DFT results

With GGA-PBEsol, we obtain for La3Pd2Ge4 (space group No. 12) (+1% [010] uniaxial strain, lateral dimensions fixed) a density of states within about 0.2 eV of the Fermi level of 0.548 states/eV per atom, an energy relative to the unstrained cell of 0.976 meV/atom and a uniaxial stress, positive in tension of 1.536 GPa.
With BEEF-vdW, we obtain for Ti2Ni6B (space group No. 225) a density of states within about 0.2 eV of the Fermi level of 1.481 states/eV per atom.
With r2SCAN meta-GGA, we obtain for Ti2Ni (space group No. 140) a density of states within about 0.2 eV of the Fermi level of 1.349 states/eV per atom, an elastic constant C11 of 170.2 GPa, an elastic constant C12 of 182.6 GPa, an elastic constant C13 of 101.2 GPa, an elastic constant C33 of 228.8 GPa and an elastic constant C44 of 7.27 GPa.
With HSE06 hybrid DFT, we obtain for MoP2 (space group Cmc21) (+0.8% biaxial strain in the (001) plane) a density of states within about 0.2 eV of the Fermi level of 0.122 states/eV per atom, an energy relative to the unstrained cell of 2.455 meV/atom and a mean in-plane stress, positive in tension of 3.324 GPa.
Calculations on Sr2FeMoS6 (space group No. 225) with GGA-PBEsol yield a density of states within about 0.2 eV of the Fermi level of 0.730 states/eV per atom and a spin polarisation near the Fermi level of 1.20 %.
Calculations on Cu3Au-type Ni3Sn (under uniaxial strain of +1.2% in the [001] direction) with HSE06 hybrid DFT (remark: doubtful: the average over energy may be far from the value at the Fermi level itself, and can even change the other way) yield a density of states within about 0.2 eV of the Fermi level of 0.344 states/eV per atom.
With r2SCAN meta-GGA, we obtain for La4PTe2S (space group No. 10) a density of states within about 0.2 eV of the Fermi level of 0.435 states/eV per atom, a shear modulus (Hill average) of 37.01 GPa, a Young's modulus (Hill average) of 93.64 GPa, a Poisson's ratio (Hill average) of 0.265, a longitudinal speed of sound in a polycrystal of 4.398 km/s and a transverse speed of sound in a polycrystal of 2.487 km/s.
With GGA-PBEsol, we obtain for NiRuCu3 (space group No. 44) (under +2.25% shear between [010] and [100]) a density of states within about 0.2 eV of the Fermi level of 0.921 states/eV per atom, an energy relative to the unstrained cell of 2.376 meV/atom and a shear stress of 2.907 GPa.
With DFT-LDA, we obtain for RbLaV2O6 (space group No. 225) a density of states within about 0.2 eV of the Fermi level of 0.330 states/eV per atom.
With TM, we obtain for NbCo3Al2 (space group No. 123) a density of states within about 0.2 eV of the Fermi level of 0.498 states/eV per atom.
Calculations on Ba3Sr5Mg (space group Imm2) with GGA-PBEsol yield a density of states within about 0.2 eV of the Fermi level of 1.091 states/eV per atom.
With GGA-PBEsol, we obtain for Fe2Pt7 (space group No. 162) a density of states within about 0.2 eV of the Fermi level of 0.935 states/eV per atom, a spin polarisation near the Fermi level of -23.42 %, a largest spin moment on one atom of 3.089 μB and an orbital moment of the most magnetic element of 0.079 μB.